Calculated properties

When monoclinic Bi3O2S4Y (Cm) is calculated with PBEsol, the ε(0) is 98.7.
We ran PBEsol on orthorhombic Ca2FSb (Pmmn) (remark: doubtful: two programs disagree under PBEsol) and found that its ε(0) is 15.8.
We ran r2SCAN+D3(BJ) on rhombohedral CaMgO2 (R-3m) (biaxial ε_∥ = -2.4%, (0001) plane) and found that its ε(0) is 11.2.
We ran r2SCAN on rhombohedral Ca3S8SnSr3 (R-3m) (under uniaxial strain of +3% in the [11-20] direction, other dimensions fixed) and found that its ε(0) is 10.8.
When trigonal Al2InN3 (P3m1) (+2.25% biaxial strain parallel to (10-10), zero out-of-plane strain) is calculated with r2SCAN (remark: doubtful), the ε(0) is 10.2.
When rhombohedral AlBiF6 (R-3) (cell parameters taken from BiGaF6) is calculated with PBEsol, the ε(0) is 8.3.
When NaAlAsH (P63mc) (at 3 GPa) is calculated with r2SCAN, the ε(0) is 9.1.
When tetragonal AlN2Sc (I41/amd) is calculated with PBEsol (remark: doubtful), the ε(0) is 73.1.
When MgLu2SnO6 (R-3) (on the lattice of MgLa2SnO6) is calculated with r2SCAN+D3(BJ), the ε(0) is 15.4.
We ran PBEsol on Cs3Ag3As2 (R-3m) and found that its ε(0) is 13.0.
When Cd2Sn2S3Se (Cm) is calculated with PBEsol, the ε(0) is 39.3.
When monoclinic Ca3Mg2Se6Sr (C2) is calculated with PBEsol, the ε(0) is 25.3.
We ran r2SCAN on monoclinic Ba4GeS4Se4Si (Pm) (uniaxially strained by +0.75% along [010]) and found that its ε(0) is 11.9.
When AgAlS2 (P3m1) (-1.5% biaxial strain in the (0001) plane) is calculated with PBEsol, the ε(0) is 19.4.
When tetragonal Mg2O4Si (I-42d) is calculated with r2SCAN+D3(BJ)-ATM, the ε(0) is 9.0. Experimentally, Mg2O4Si (forsterite, Pnma) has a static permittivity of 6.22 (298 K).
When triclinic CsKSSb2Se3 (P1) (biaxial ε_∥ = -1.5%, (001) plane) is calculated with PBEsol, the ε(0) is 15.7.
We ran PBEsol on orthorhombic InMgS4Sc (Imma) (remark: doubtful) and found that its ε(0) is 15.1.
We ran r2SCAN+D3(BJ) on orthorhombic GeO4Si (Cmmm) and found that its ε(0) is 11.5.
When tetragonal CdMg2O4Zn (P-42m) is calculated with r2SCAN+D3(BJ)-ATM, the ε(0) is 7.3.
When Ag2InBS4 (I-4) (+3% biaxial strain in the (001) plane, other dimensions held) is calculated with PBEsol (remark: doubtful), the ε(0) is 12.2.
When tetragonal AgGaI4 (I-4) (at 3 GPa) is calculated with r2SCAN, the ε(0) is 6.3.
When wurtzite-stannite Ag2S4SiZn is calculated with r2SCAN, the ε(0) is 8.5.
When trigonal SZn (P3m1) (biaxial ε_∥ = -2%, (11-20) plane) is calculated with PBEsol, the ε(0) is 8.8. Experimentally, unstrained SZn (cubic, F-43m) has a static permittivity of 8.2 (single crystal, free (constant stress)).
When La2AlGaO6 (R-3) is calculated with PBEsol, the ε(0) is 28.9.